We ran r2SCAN ΔSCF on r2SCAN+rVV10 geometries on an N atom (in C7H14HfN3; bonded to 2 C and Hf; accepting an H bond from O) of the adsorbed product of the step O-Hf(C5H5)(NMe2)2* + N2H4 → O-Hf(C5H5)(NMe2)(NHNH2)* + HNMe2 (earlier: HfCp(NMe2)3 binds at O-H and loses NMe2 as HNMe2) on SiO$_{2}$(101) (α-cristobalite, single SiOH: 4.9 nm⁻²) (coverage 0.61 × 10¹⁴ cm⁻²) (remark: its lab check passed, but had no case like this; the product may have lower forms) and found that its N 1s core ionization energy (relative to the vacuum level of the surface with no adsorbate, calibrated using one experimental peak) is 403.56 eV.
We ran HSE06-D3(BJ)//r2SCAN+rVV10 on the etch step NF3(g) → 2 F (each on 1 Hf) + NF (on 1 O), with the surface's Hf-O parted (NF3 breaking its N-F bond) on bare a-HfO$_{2}$ slab (A = 1.19 nm² per surface cell) (remark: not checked against measurements; one patch of a glass that a learned potential made) and found that its reaction barrier with respect to the adsorbed reactant is 0.36 eV, its transition-state energy vs. reactants at infinite separation is -0.11 eV, its E$_{a}$,rev is 4.74 eV and its overall barrier (largest rise from any state to a later one) is 0.36 eV.